First-principles data

[HISS] alpha-Al2O3 (space group R-3c), H_i-Zn_Al associate, total magnetization (μB): 0 for q = 0, 1 for q = -1, metastable minimum for q = -1 (remark: one charge is never the lowest (negative U); other motions may carry the capture; one vibration describes it poorly; from an extrapolated curve; such barriers missed their lab check, and real ones can be far lower): Marcus barrier for hole capture in charge state -1 = 0.37 eV
[HSE06 on r2SCAN geometries] SiC (space group F-43m), under uniaxial strain perpendicular to (110), in-plane lattice parameters fixed (remark: on a coarse k-mesh that may miss the band edges): Eg at σ_max(r2SCAN) = 0.95 eV
[RPBE] Ag (space group Fm-3m), Nb migration by the vacancy mechanism, path: the lowest for long-range travel, on Ag's site, paired with a vacancy of Ag (remark: a rival form or path lies close; the same calculation in PBEsol missed its lab check): lowest eigenvalue of the saddle-point elastic dipole tensor relative to the orientation-averaged ground state (positive for lattice expansion) = -2.2 eV, intermediate principal value of the saddle-point elastic dipole tensor relative to the orientation-averaged ground state (positive = expansive) = 0.0 eV, maximum eigenvalue of the elastic dipole difference P_saddle − ⟨Pgs⟩, with ⟨ ⟩ the average over orientations (positive = expansive) = 4.5 eV
[HISS] V_O near the orthorhombic Hf0.5Zr0.5O2(100)/amorphous Al2O3 interface, in orthorhombic Hf0.5Zr0.5O2, 3.3 Å from interface 1, at a mixed 1Hf/2Zr coordinated site (remark: one site in one model; shallow levels aren't counted): stable charge q for EF at the VBM of orthorhombic Hf0.5Zr0.5O2 = 2 e, preferred charge state with EF at the bottom of the conduction band of orthorhombic Hf0.5Zr0.5O2 = -2 e
[r2SCAN+rVV10] wurtzite ZnO with 8.33% Be on the cation sublattice, +2% biaxially strained (0001) film, disorder represented by a single Zn44Be4O48 SQS, concerted polarization flip through the flat-layered hexagonal structure (remark: not checked against measurements): ferroelectric switching energy barrier = 162.5 meV per formula unit, energy of the switched state relative to the initial state, with the dopant sites unchanged = 0.0 meV per formula unit, c-axis spontaneous polarization, half the polarization change on switching = 79.3 μC/cm2
[DD-r2SCAN] HfSiO4 (space group I4_1/amd), Sn_Hf center, M_tot = 1 μ_B at q = +1, M_tot = 0 μ_B at q = 0 (remark: from an extrapolated curve; such barriers missed their lab check, and real ones can be far lower): classical hole trapping barrier from configuration-coordinate potential energy curves, defect charge 0 before capture = 0.10 eV, Marcus barrier for hole capture in charge state 0 = 0.11 eV
[PBEsol] (Na, Ta) co-substituted perovskite SrTiO3 (2 Na on Sr sites and 2 Ta on Ti sites per 8 formula units), single special quasi-random structure, zero-stress relaxed, space group Cm (No. 8), pseudocubic axes with a ≤ b ≤ c, monodomain, 0 K, constant-strain conditions (remark: the same calculation in r2SCAN+rVV10 missed its lab check; seems to include a switch that may be irreversible; the cell is polar, so this may be a frozen ferroelectric's response; omits the quantum motion that keeps real SrTiO3 non-polar): secant permittivity along c between ±1 MV/cm = 200, induced polarization at 1 MV/cm in the stiffer direction along the c axis = 7.88 μC/cm2, energy-storage density W at E = 1 MV/cm (E ∥ c, stiffer polarity) = 3.60 J/cm³, ΔPc at 1 MV/cm (E ∥ c, softer sense) = 27.36 μC/cm2, c-axis energy storage density (ESD) at 1 MV/cm for the softer polarity = 12.72 J/cm³
[HSE06 ΔSCF on r2SCAN geometries] amorphous In-Ga-Zn-O (In:Ga:Zn = 2:1:3), O atom (neighbours Zn at 1.91 Å (which has 4 O), In at 2.06 Å (5 O), In at 2.14 Å (4 O); 3.15 Å from the defect) at an O vacancy (charge 0; the missing O was bonded to 1 In and 3 Zn; nearest metals In at 1.4 Å, Zn at 1.9 Å, Zn at 2.0 Å, Zn at 2.2 Å and Zn at 3.2 Å) (remark: not checked against measurements; a learned potential made the glass): O 1s core-level binding energy shift relative to the O average in the defect-free film = -0.36 eV
[r2SCAN ΔSCF on r2SCAN+rVV10 geometries] Si(100)-(2×1), with one Cl on each dimer atom, C atom (bonded to 2 H, and to Cl and Si of the surface) of intact adsorbed CH2, coverage 0.85 per nm² (remark: not checked against measurements; at best metastable, as a reacted form is lower; less sure, as electrons probably drifted into a level that the hole pulls down): C 1s CLS relative to C coordinated to 4 H in an isolated CH4 molecule = 0.16 eV, final-state contribution to the C 1s core-level shift relative to C bonded to 4 H in gas-phase CH4 = -3.32 eV
[HSE06-D3(BJ)//r2SCAN+rVV10 with a ωB97M-V cluster correction] α-cristobalite SiO2(101) at 4.9 Si-CH3 groups/nm², etch step (*O)3Si(CH3) + HF(g) + H2O(g) → (*O)3SiF + CH4(g) + H2O(g) (HF replacing CH3, with H2O as the proton's relay), lateral cell size: 1.63 nm² (remark: not checked against measurements): coadsorption energy E_coads of both reactant molecules (negative = bound) = -0.81 eV, net energy change from isolated reactants to isolated products = -1.57 eV, relative energy of the adsorbed product state (separated reactants = 0) = -1.96 eV, ΔE for desorbing both volatile reaction products = 0.39 eV
[RPBE on rescaled r2SCAN geometries] TaN (space group P-62m), P at a vacancy trap on the N sublattice, P coordinated by 5 Ta and 2 N, vacancy formation energy included, P referenced to P2 gas and removed N to elemental N (remark: not checked against measurements): solution energy without ZPE correction = 2.97 eV, impurity solution energy after r2SCAN zero-point correction = 3.04 eV
[HSE06] β-Ga2O3 (space group C2/m), Ca on Ga's site next to Hf on Ga's site, charge +1, spin 1/2, on the Ga site with 6 O at a mean 2.00 Å and the Ga site with 6 O at a mean 2.00 Å, about C1 symmetry, nucleus: O with 2 Ga at 1.91 to 2.07 Å and 1 Ca at 2.29 Å, with the most spin: principal component of A(¹⁷O) with the smallest absolute value = 68.5 MHz, principal component of A(¹⁷O) with the second-largest magnitude = 71.7 MHz, principal component of A(¹⁷O) with the largest absolute value = -306 MHz, core-polarization contribution to the ¹⁷O isotropic hyperfine coupling constant = 106 MHz
[DD-RSH-CAM] AlGa3P4 (space group P-43m), Ru_Ga center, alloy with an ordered atomic arrangement: no-phonon line energy for electron trapping by the defect in charge state +1 = 1.47 eV, Franck-Condon shift dFC for capture of an electron by a center of charge +1 = 0.23 eV, mean phonon energy of the q → q − 1 electron-capture transition with q = +1 = 34 meV, Huang–Rhys factor (lower bound) for electron capture in the +1 charge state = 6.8, classical barrier for nonradiative electron capture in the +1 charge state = 1.67 eV, peak emission energy Eem for electron capture at charge +1 (if radiative) = 1.24 eV
[rev-vdW-DF2] amorphous InGaZnO4 with 6.9 OH per nm², band of the symmetric W-F stretch of F bonded to W (one mode per cell) at the reacting site after the step O-WF5* + H2O → O-WF4(OH)* + HF (earlier: WF6 binds at O-H and loses F as HF), 1.2 nm² cell (remark: not checked against measurements; one small patch, and a learned potential made the glass; the product may have lower forms): out-of-plane IR intensity per cell = 38 km/mol
[r2SCAN+rVV10] amorphous Si2N2O with 1.7 NH2, 3.4 OH and 3.4 NH per nm², etch step (*N)(*O)2Si(NH2) + HF(g) + HF(g) → (*N)(*O)2SiF + HF(g) + NH3(g) (HF replacing NH2, with a second HF as the proton's relay), at the Si that starts bonded to O at 1.63, O at 1.64, N at 1.71 and N at 1.72 Å, whose 1.71 Å bond breaks, 1.18 nm² cell (remark: one patch of a glass that a learned potential made; one site of one small amorphous model; the surface is metastable, as it has a lower form): ZPE correction to the coadsorption energy of both molecules before reaction = 0.16 eV
[HSE06] HfZrO4 (space group Cmmm), W on Zr's site: r_min(W–O), charge state q = -3 = 2.04 Å, W displacement from the ideal lattice site, charge state -3 = 0.27 Å
[rev-vdW-DF2] Mo(acac)2(ad) → Mo(CH3C(O)CHC(CH2)O)(acac)(ad) + H(ad) on the (111) face of molybdenum, acac: acetylacetonate (remark: this method missed its lab check): barrier height from the adsorbed reactant to the transition state = 0.75 eV
[r2SCAN] α-AlF3 (space group R-3c), Se_F center: number of unpaired electrons in the +5 charge state = 0.0, number of unpaired electrons in the +4 charge state = 1, number of unpaired electrons in the +3 charge state = 0.0, number of unpaired electrons in the +1 charge state = 0.0, number of unpaired electrons in the 0 charge state = 1, number of unpaired electrons in the -1 charge state = 0.0
[harmonic transition-state theory on RPBE//rev-vdW-DF2] reaction Ir(EtCp)(chd)* + O* → Ir(chd)* + cyclo[C(CH2CH3)(O)CHCHCHCH]* on Ir(111) precovered with 5.0 O per nm², 1.61 nm² cell, chd: 1,3-cyclohexadiene (remark: an adsorbed state may be short-lived; the path may rise further; only an estimate, as no saddle converged; may be too fast, as any rise to the separated fragments isn't counted): common logarithm of the rate constant of the forward reaction in s⁻¹ per site, at 200 °C and unit coverages = -4.6, common logarithm of the rate constant of the forward reaction in s⁻¹ per site, at 300 °C and unit coverages = -1.8, common logarithm of the rate constant of the forward reaction in s⁻¹ per site, at 400 °C and unit coverages = 0.2
[transition-state theory with Eckart tunneling on PBE0-D3(BJ)//ωB97X-D3(BJ)] vapor-phase ligand metathesis of Si(OCH3)4 with GeH4 giving SiH(OCH3)3 and GeH3OCH3 (remark: not checked against measurements): log10 k at 100 °C (high-pressure limit, k in cm³ molecule⁻¹ s⁻¹) = -35.6, log10 k at 200 °C (high-pressure limit, k in cm³ molecule⁻¹ s⁻¹) = -31.1, log10 k at 300 °C (high-pressure limit, k in cm³ molecule⁻¹ s⁻¹) = -28.1, log10 k at 400 °C (high-pressure limit, k in cm³ molecule⁻¹ s⁻¹) = -26.0
[HSE06 on r2SCAN geometries] indium gallium oxide (amorphous, 3 In per 1 Ga), H atom (neighbours Ga at 1.56 Å (which has 3 O), In at 2.33 Å (5 O); nearest O at 2.52 and 2.66 Å) at an O vacancy holding one H (charge +1; as H on metal; the missing O was bonded to 2 In and 2 Ga; nearest metals Ga at 1.9 Å, In at 2.3 Å, Ga at 2.4 Å, In at 2.5 Å and Ga at 3.4 Å) (remark: such values missed their lab check, which had only other elements; a learned potential made the glass; the structure isn't a minimum in HSE06; includes a lasting rearrangement of the glass): ²H quadrupole coupling C_Q (eQV_zz/h) = 0.083 MHz, η (EFG) = 0.08
[r2SCAN with half a core hole] amorphous In-Ga-Zn-O (In:Ga:Zn = 3:1:2), O atom (of a hydroxyl; neighbours In at 2.21 Å (which has 5 O), In at 2.26 Å (6 O), In at 2.37 Å (6 O); H at 0.966 Å; 0.97 Å from the defect) at interstitial H (charge +1; as a hydroxyl; nearest metals Ga at 2.7 Å, In at 2.8 Å, In at 2.8 Å, In at 2.8 Å and Zn at 2.9 Å), broadened by 1 eV, energy scale aligned to the experimental peak of ZnO (remark: such values missed their lab check; a learned potential made the glass; includes a lasting rearrangement of the glass): X-ray absorption onset E_onset at the O K edge (0.25 Mb criterion) = 533.44 eV, spectral centroid Ec of the oxygen K-edge absorption in the range 528 to 548 eV = 539.84 eV, energy of the 1st of 3 peaks in the oxygen K-edge X-ray absorption spectrum = 535.3 eV, O K-edge photoabsorption peak location (no. 2 of 3) = 541.2 eV, E_peak (O K-edge absorption, peak 3 of 3) = 543.8 eV
[transition-state theory on r2SCAN+rVV10 with PBEsol's prefactor] Zn_1 on Rh(110) (remark: this method missed its lab check on barriers; the slab's magnetism may be an artefact): surface-diffusion hop rate per path, second-lowest-barrier direction, 25 °C = 4.3e-07 s⁻¹, surface-diffusion hop rate per path, second-lowest-barrier direction, 100 °C = 0.0028 s⁻¹, surface-diffusion hop rate per path, second-lowest-barrier direction, 250 °C = 61 s⁻¹, surface-diffusion hop rate per path, second-lowest-barrier direction, 400 °C = 16000 s⁻¹
[HSEsol] GaN, Li_Ga-As_N associate, most stable configuration of each charge state (remark: not checked against measurements): lowest eigenvalue of the elastic dipole tensor in charge state 0 (positive for lattice expansion) = -3.8 eV, P2 (q = 0), elastic dipole tensor eigenvalue with P1 ≤ P2 ≤ P3 (positive for expansion) = 17.4 eV, largest principal value of the elastic dipole tensor in charge state 0 (positive for lattice expansion) = 21.4 eV
[r2SCAN] Ta2C (space group P-3m1), Fe solute, rich limits from the elemental reference phases or the onset of spontaneous vacancy formation, neglecting secondary compound phases (remark: not checked against measurements): equilibrium interstitial diffusion activation energy Q in the Ta-rich limit, measured from its lowest-energy site = 4.95 eV, equilibrium interstitial diffusion activation energy Q in the C-rich limit, measured from its lowest-energy site = 6.04 eV
[r2SCAN] hydroxylated MgO(111), with 13.1 bridging OH per nm², recoil ejection of OH from the surface, outward momentum normal to the surface imparted to the entire OH moiety, attached via 3 O–Mg bonds with its O lying 0.96 Å beneath the topmost atom, 0.91 nm² simulation cell, 0 K: pre-kick mean O-Mg bond length to the surface = 2.02 Å, d(O-H) within the group, prior to the kick = 0.96 Å, net Bader (AIM) charge on the group in the pre-recoil state = -0.85 e, net Bader charge of the kicked oxygen atom prior to recoil = -1.47 e, average net atomic charge (Bader) per Mg atom bonded to it before the recoil is applied = 1.67 e
[HSE06 ΔSCF on r2SCAN+rVV10 geometries] bare monoclinic ZrO2(-111), surface Zr atom (bonded to 6 O, and to N of the adsorbate; 1.2 Å below the adsorbate-free surface's top heavy atom) beside reacted Ta(NtBu)(NEt2)3 (split into C12H29N3Ta (on O and Zr) and C4H10N (on Zr)), coverage 0.56 per nm² (remark: its lab check passed, but had no case like this; its calibration, in a metal, may not carry over; other products may be lower; less sure for a transition metal in a compound): BE(Zr 3d5/2) relative to E_vac of the surface prior to adsorption (single-line experimental calibration) = 186.23 eV
[rev-vdW-DF2] a parallel bilayer of GaSe-type AlTe sliding from AbbA BccB to AbbA CaaC stacking, sites lettered from the bottom, anions in capitals (remark: not checked against measurements; sensitive to the choice of valence shells): line energy of a shear domain wall in the Frenkel-Kontorova model = 0.675 eV/nm, tensile domain wall energy (Frenkel-Kontorova model) = 1.090 eV/nm, Frenkel–Kontorova soliton width for a tensile wall = 6.37 nm
[HISS] O vacancy near the interface of amorphous Al2O3 on one-layer WSe2, a-Al2O3 side, 4.1 Å from interface 1, site with 4 Al nearest neighbors (remark: one site in one model; includes a wider rearrangement of the stack; not converged with the cell's size; an unsure charge correction; a lower structure may be missing; the same calculation in HSE06 missed its lab check): U_eff = E(q+1) + E(q−1) − 2E(q) at q = +1 = -0.91 eV
[G0W0@ωB97X-D3(BJ)//ωB97X-D3(BJ)] gaseous ZnMe(SiCl3), name: methyl(trichlorosilyl)zinc (remark: not checked against measurements): BE of occupied level 14 (levels counted from the highest, degeneracies grouped) = 26.1 eV
[r2SCAN] Ge substituting for Ta in amorphous Cu50Ta50, averaged over the different sites (remark: not checked against measurements; a learned potential made the glass; only 2 sites gave a value): substitutional formation energy referenced to bulk Ge and bulk Ta = -0.26 eV
[r2SCAN-D4//ωB97X-D3(BJ)] reactant complex of the gas-phase protolysis NbH3Cp2 + HCl → NbH2Cp2Cl + H2, in the singlet electronic state (remark: not checked against measurements): relative enthalpy ΔH at 298 K (isolated reactants taken as zero) = -32.7 kJ mol⁻¹